Formula, Functional, Remark, Result
P63/mmc Co(0001) on Pnma IrSi(101), r2SCAN+rVV10, -, work of separation 4.16 J/m²; shortest distance across 2.18 Å; contact potential -0.239 eV
Sn(100) on Y2SiO5(001) (X2 oxyorthosilicate structure), r2SCAN+rVV10, this method failed a lab check: a work of adhesion's change between two substrates, work of separation 0.650 J/m²; work of adhesion (at most twice the metal's surface energy) 0.647 J/m²; contact angle 84.8 degrees
hexagonal MoS2(0001) with an YCuS2(100) overlayer, r2SCAN+rVV10, -, work of separation 0.216 J/m²; shortest distance across 3.09 Å; interface dipole -0.0613 eV
film of Sr2TiO4(001) on RuTe2(100), r2SCAN+rVV10 with HSE06 band edges, -, valence offset (film less substrate) -0.208 eV; conduction offset (film less substrate) 2.63 eV
"Cu(100) with a TiRe(100) overlayer, coincidence cell 4", r2SCAN+rVV10, -, work of separation 4.05 J/m²; shortest distance across 2.45 Å; contact potential -0.0678 eV
"Ar(111) with a Mo(110) overlayer, coincidence cell 2", r2SCAN+rVV10, this method failed a lab check: work of separation, work of separation 0.177 J/m²
GaP(001)/HfSi2 interface, r2SCAN meta-GGA, -, interface energy -0.0193 J/m²
"Ge0.90625Si0.09375–Hg0.3125Zn0.6875S0.875Se0.125 heterointerface, coherently strained to (110)-oriented Ge", HSE06+SOC, this method failed a lab check: barrier for electrons, electron barrier from the first layer into the second -0.478 eV
CeO2(110) with an YScO3(100) overlayer, r2SCAN+rVV10, -, work of separation 1.55 J/m²; shortest distance across 2.17 Å; interface dipole 0.458 eV
"ferroelectric orthorhombic ZrO2(110) with a MgSiN2(010) overlayer, coincidence cell 3", r2SCAN+rVV10, -, work of separation 2.31 J/m²; shortest distance across 1.66 Å; interface dipole 0.755 eV
InAlAs2(110)/Au interface, r2SCAN meta-GGA, -, interface energy 0.436 J/m²
CdSnP2(101) with a HfSiO4(100) overlayer, r2SCAN+rVV10, -, work of separation 0.615 J/m²; shortest distance across 2.37 Å; interface dipole -0.0956 eV
LaCuOSe(102) with an Ag2ZnSnS4(001) overlayer, r2SCAN+rVV10, -, work of separation 0.755 J/m²; shortest distance across 2.53 Å; interface dipole 0.634 eV
"SrHfO3–KTaO3 heterointerface, coherently strained to (001)-oriented Sr0.5Pb0.5Hf0.5Sn0.5O3", a dielectric-dependent hybrid+SOC, -, hole barrier from the first layer into the second -0.478 eV; calculated first layer's gap 6.43 eV; calculated second layer's gap 3.59 eV
Cu(Cr) alloy at 550 K, r2SCAN meta-GGA, -, free energy of segregation to grain boundaries -0.311 eV; segregation energy at the deepest site -0.399 eV; volume added per dissolved atom 3.88 Å³
F-43m InAs(110) on Fm-3m NaI(100), r2SCAN+rVV10, -, work of separation 0.194 J/m²; shortest distance across 3.14 Å; interface dipole 0.652 eV